DFT results

crystal; space group; system; functional; dNN(Pb–Te) at q = +2 [Å]; lead displacement from the lattice site in the +2 charge state [Å]; dNN(Pb–Te) at q = 0 [Å]; lead displacement from the lattice site in the 0 charge state [Å]
ordered Mg0.75Cd0.25Te; P-43m; lead substituting for magnesium (PbMg), ordered alloy; DD-RSH-CAM; 2.84; 0.01; 3.10; 0.02